First-principles data

When atomic H on CH2CHCHCH2-precovered Mo(110) (1.8 CH2CHCHCH2/nm²) (A = 1.12 nm²) is calculated with rev-vdW-DF2, the shortest interfacial H–Mo bond, adsorbate H to surface Mo is 1.92 Å.